First-principles data

crystal; symmetry; functional; result
HgC4N3H5Cl2; #11; r²SCAN+rVV10 shifted to the HSE06 gap; "real part of the refractive index at 589 nm with the electric field 17° off the a axis 1.78; RI at 589 nm (along b) 1.96; n(589 nm) at 11° from c 2.03"
Ag2 Eu1 Ge1 Se4; #23; r²SCAN+rVV10; volume 24.6 Å^3/atom